DFT results

r²SCAN+rVV10 run on Zn-doped antipolar orthorhombic Pbca Hf₀.₅Zr₀.₅O₂ with 6.25% Zn on the cation sites and 3.12% charge-compensating O vacancies on the O sites, unstressed, disorder represented by a single Hf₁₅Zr₁₅Zn₂O₆₂ quasirandom cell (remark: not checked against measurements) finished: minimum pseudocubic lattice parameter = 5.004 angstrom, middle pseudocubic lattice parameter = 5.084 angstrom, pseudocubic long-axis length = 5.224 angstrom
PBEsol run on antipolar orthorhombic HfO₂ (Pbca) with 12.5 cat.% Gd, 6.25 cat.% Ge and charge-compensating oxygen vacancies (3.12% of O sites), unstressed, disorder represented by a single Hf₂₆Gd₄Ge₂O₆₂ quasirandom cell (remark: not checked against measurements; a more distorted form of the stress-free antipolar phase is lower) finished: minimum pseudocubic lattice parameter = 5.037 angstrom, middle pseudocubic lattice parameter = 5.099 angstrom, pseudocubic long-axis length = 5.232 angstrom
LDA run on t-phase ZrO₂ (P42/nmc) with 12.5% Sc (cation-site basis) and 3.12% compensating O vacancies (O-site basis), unstressed, disorder represented by a single Zr₂₈Sc₄O₆₂ quasirandom cell (remark: not checked against measurements) finished: minimum pseudocubic lattice parameter = 5.021 angstrom, middle pseudocubic lattice parameter = 5.024 angstrom, pseudocubic long-axis length = 5.068 angstrom
LDA run on Gd-doped antipolar orthorhombic Pbca Hf₀.₅Zr₀.₅O₂ with 6.25% Gd on the cation sites and 1.56% charge-compensating O vacancies on the O sites, on a (001) polar-phase template at -3% epitaxial strain, in its own energetically favored orientation, one Hf₁₅Zr₁₅Gd₂O₆₃ quasirandom configuration (remark: not checked against measurements) finished: minimum pseudocubic lattice parameter = 4.865 angstrom, middle pseudocubic lattice parameter = 5.056 angstrom, pseudocubic long-axis length = 5.260 angstrom